Crystal & Symmetry & Method & Result \\
\hline
Ca2Ge4Mg4Pr(110) surface & #71 & r2SCAN meta-GGA & work function 2.2 eV \\
4H-SiC grown at T = 1200 °C with anion share 1 and doped with Al to 10^15.4 cm^-3 & - & r2SCAN & log10 of the holes per cm³ 15.38; log10 of the solubility per cm³ 19.35; supersaturation -1.80 eV \\